Computed values

compound; symmetry; case; method; ideal shear strength of the (001) planes along a [GPa]; shear strain at the peak stress [%]
ordered Hf0.5Ti0.5B2; P6/mmm, no. 191; plane: (0 0 1), along: 1 0 0; DFT-r2SCAN; 44.3; 28